DFT results

Calculations on a (110)-oriented Y₃Co₂Ni surface [P4/mmm, no. 123] (4.7 Å thick film) with DFT (PBEsol) (remark: doubtful) yield a N(E) within ~0.2 eV of EF of 1.047 states/eV per atom. Calculations on a (100)-oriented LaCoNiAs₂ surface [I4̄m2, no. 119] (8.1 Å thick film) with HISS yield a N(E) within ~0.2 eV of EF of 0.243 states/eV per atom, a degree of spin polarisation around EF of 41.81 % and a maximum local spin moment of 1.809 Bohr magnetons. Calculations on NpTe [Pm-3m] with PBEsol+SOC yield a N(E) within ~0.2 eV of EF of 2.534 states/eV per atom, a maximum local spin moment of 3.925 Bohr magnetons and a largest absolute orbital contribution to an atom's magnetic moment of 3.319 Bohr magnetons. Calculations on SmNi2Ge2 [I4/mmm] with hybrid DFT (HSE06) (remark: doubtful: the run may have ended in a false, metastable or unconverged electronic or spin state) yield a N(E) within ~0.2 eV of EF of 0.446 states/eV per atom, a degree of spin polarisation around EF of 50.09 % and a maximum local spin moment of 5.761 Bohr magnetons. Calculations on a (010)-oriented Au₃In₂Sb surface [Cmcm, no. 63] (3.7 Å thick film) with DFT (PBEsol) yield a N(E) within ~0.2 eV of EF of 0.491 states/eV per atom. With DFT (r2SCAN), we obtain for a (110)-oriented Fe₃Pt₂Ni surface [P4/mmm, no. 123] (5.6 Å thick film) a N(E) within ~0.2 eV of EF of 0.750 states/eV per atom, a degree of spin polarisation around EF of -67.32 % and a maximum local spin moment of 3.473 Bohr magnetons. With hybrid DFT (HSE06), we obtain for a (010) film of TiPd (about 11 Å thick (on the ordered crystal's own axes), with Au for the outermost Pd) a N(E) within ~0.2 eV of EF of 0.851 states/eV per atom. With BEEF-vdW, we obtain for a (100)-oriented HfIrGe surface [Pnma, no. 62] (6.5 Å thick film) a N(E) within ~0.2 eV of EF of 0.695 states/eV per atom. Calculations on RuCo₂Ag [P3m1, no. 156] with r²SCAN+rVV10 yield a N(E) within ~0.2 eV of EF of 0.766 states/eV per atom, a mean carrier speed at the Fermi energy of 3.573 10⁵ m/s, a degree of spin polarisation around EF of -26.86 % and a maximum local spin moment of 1.998 Bohr magnetons. With r²SCAN+rVV10, we obtain for a 2D sheet of Hf₂VSnSe₈ [P2/m, no. 10] (1-layer slab) (remark: not the ground state) a N(E) within ~0.2 eV of EF of 0.178 states/eV per atom, a degree of spin polarisation around EF of 55.63 % and a maximum local spin moment of 1.287 Bohr magnetons. With hybrid DFT (HSE06), we obtain for a (112̄0)-oriented ScZr₂Rh₄Zn surface [R3̄m, no. 166] (9.0 Å thick film) a N(E) within ~0.2 eV of EF of 0.412 states/eV per atom. Calculations on a 2D sheet of ZrV₂Te₆ [C2/m, no. 12] (1-layer slab) with rVV10 (remark: doubtful: the cells may differ in a second way, such as a distortion that only some of them made, so their differences needn't come from the stated change) yield a N(E) within ~0.2 eV of EF of 0.562 states/eV per atom, a degree of spin polarisation around EF of 62.46 % and a maximum local spin moment of 1.460 Bohr magnetons. With DFT-LDA, we obtain for Ti2GaC MAX phase [P63/mmc] a N(E) within ~0.2 eV of EF of 0.350 states/eV per atom. Calculations on Fe₆Co₂N [I4/mmm, no. 139] with DFT (r2SCAN) yield a N(E) within ~0.2 eV of EF of 0.428 states/eV per atom, a degree of spin polarisation around EF of -10.10 % and a maximum local spin moment of 2.879 Bohr magnetons. With MS-PBEl, we obtain for Zr₂WSi₂ [P4/mbm, no. 127] a N(E) within ~0.2 eV of EF of 0.319 states/eV per atom. Calculations on the (110) surface of Zr5NO2 [C2/c] (9.8 Å film) with r²SCAN+rVV10 yield a N(E) within ~0.2 eV of EF of 0.620 states/eV per atom.